Calculated properties

## CaF2 (space group Fm-3m), Bi substituting for Ca, 1 in 8
r2SCAN+rVV10 results
net spin magnetization integrated over the cell: 1 μB
largest on-site spin moment: 0.309 μB

## orthorhombic InGaAl₂Sb₄ (space group Amm2, No. 38), neutral Sb vacancy (site 2 of 6), simulation box of 32 atoms
PBEsol results
remark: doubtful
net spin magnetization integrated over the cell: 0.316 μB
largest on-site spin moment: 0.035 μB

## tetragonal LiAgAl₂Se₄ (space group I4̄, No. 82), Sn on the Al site (site 2 of 2), sublattice concentration 1/8
LDA results
remark: doubtful
net spin magnetization integrated over the cell: 0.000 μB
largest on-site spin moment: 0.000 μB

## orthorhombic AgInHfS₄ (space group Imma, No. 74), neutral Ag-on-Hf antisite, simulation box of 56 atoms
PBEsol results
remark: doubtful
net spin magnetization integrated over the cell: 0.212 μB
largest on-site spin moment: 0.032 μB

## hexagonal Cd₂HgS₃ (space group P6₃mc, No. 186), neutral Cd vacancy (site 2 of 2), simulation box of 36 atoms
r²SCAN results
remark: doubtful: the moment doesn't fit the electron count, so bands are partly filled on this k-mesh
net spin magnetization integrated over the cell: 1.115 μB
largest on-site spin moment: 0.191 μB

## tetragonal MnN (manganese mononitride) (space group I4/mmm, No. 139), P on the N site, sublattice concentration 1/16
HISS results
remark: doubtful
net spin magnetization integrated over the cell: 0.678 μB

## monoclinic SnSi₅N₈ (space group Pm, No. 6), B on the Si site (site 5 of 5), sublattice concentration 1/10
LMBJ results
net spin magnetization integrated over the cell: 1 μB
largest on-site spin moment: 0.605 μB

## ZnBi2MnO6 (space group R3), Al substituting for Zn, 1 in 4
PBEsol results
net spin magnetization integrated over the cell: 13 μB
largest on-site spin moment: 3.213 μB

## layered lithium niobite, Pb on the Nb site, sublattice concentration 1/8
SCAN+rVV10 results
remark: doubtful: the moment doesn't fit the electron count, so bands are partly filled on this k-mesh
net spin magnetization integrated over the cell: 0.874 μB
largest on-site spin moment: 0.133 μB

## wurtzite boron phosphide (space group P6₃mc, No. 186), Ni on the B site, sublattice concentration 1/36
r²SCAN results
remark: doubtful: the moment doesn't fit the electron count, so bands are partly filled on this k-mesh
net spin magnetization integrated over the cell: 1.122 μB
largest on-site spin moment: 0.508 μB

## rhombohedral RbCl (rubidium chloride) (space group R3m, No. 160), S on the Cl site (site 2 of 2), S doping level: 7.14%
r²SCAN results
net spin magnetization integrated over the cell: 1 μB

## chalcopyrite-type CuPN₂, Ni on the Cu site, sublattice concentration 1/16
r²SCAN results
net spin magnetization integrated over the cell: 1 μB
largest on-site spin moment: 0.886 μB

## hexagonal Nb₂CoNi₃ (space group P6₃/mmc, No. 194), Ru on the Co site, sublattice concentration 1/6
r²SCAN results
remark: doubtful
net spin magnetization integrated over the cell: 15.21 μB

## monoclinic KMo₂O₂Cl₇ (space group C2/c, No. 15), S on the Cl site (site 4 of 4), sublattice concentration 1/14
PBEsol results
net spin magnetization integrated over the cell: 3 μB
largest on-site spin moment: 0.427 μB

## 2H-ScCuO₂, Ce on the Sc site, sublattice concentration 1/8
PBEsol+SOC results
net spin magnetization integrated over the cell: 0.954 μB
largest on-site spin moment: 0.697 μB
maximum absolute local orbital moment: 0.378 μB

## orthorhombic CuMnRhSe₄ (space group Imma, No. 74), Sb on the Se site (next to 1 Cu, 2 Mn and 1 Rh), sublattice concentration 1/16
HSEsol results
remark: not the ground state
net spin magnetization integrated over the cell: 12.18 μB
largest on-site spin moment: 3.888 μB

## tetragonal MgAg₂SnSe₄ (space group I4̄2m, No. 121), As on the Se site, As doping level: 12.5%
r2SCAN+D3(BJ) results
remark: doubtful
net spin magnetization integrated over the cell: 0.500 μB
largest on-site spin moment: 0.141 μB

## monoclinic SnSi₆ (space group Cm, No. 8), neutral Sn vacancy (site 1 of 2), simulation box of 42 atoms
vdW-DF2 results
remark: doubtful
net spin magnetization integrated over the cell: 0.295 μB
largest on-site spin moment: 0.056 μB

## monoclinic CaGe₂O₅, P on the O site (site 1 of 3), sublattice concentration 1/20
LDA results
net spin magnetization integrated over the cell: 1 μB
largest on-site spin moment: 0.879 μB

## beta1-potassium hexafluorouranate(IV), Ca on the K site, Ca doping level: 25%
r²SCAN results
net spin magnetization integrated over the cell: 5 μB
largest on-site spin moment: 2.154 μB

## triclinic NaYP₂S₆ (space group P1̄, No. 2), neutral P vacancy (site 1 of 2), simulation box of 40 atoms
r2SCAN+D3(BJ)-ATM results
net spin magnetization integrated over the cell: 1 μB
largest on-site spin moment: 0.220 μB

## monoclinic Ag₂MnF₆ (space group C2/m, No. 12), O on the F site (site 2 of 2), O doping level: 16.7%
r²SCAN results
net spin magnetization integrated over the cell: 2 μB
largest on-site spin moment: 2.652 μB

## tetragonal Cs₂SeF₂Cl₄ (space group I4/mmm, No. 139), O on the Cl site, sublattice concentration 1/16
r2SCAN+D3(BJ) results
net spin magnetization integrated over the cell: 1 μB
largest on-site spin moment: 0.300 μB

## monoclinic NbAs₂ (niobium diarsenide) (space group C2/m, No. 12), Fe on the As site (8-fold site), sublattice concentration 1/24
r²SCAN results
net spin magnetization integrated over the cell: 1 μB
largest on-site spin moment: 2.851 μB